Simulation summary

1. Zn2HfO4 (Pbam), (010) surface, film thickness 4.8 Å: DFT-HSE06 computed band gap E_g 4.53 eV
2. InGa5Sb3As3 (Pmm2): PBEsol+D3(BJ) (remark: doubtful: it includes the strain energy of another functional's geometry) heat of formation -0.11 eV per atom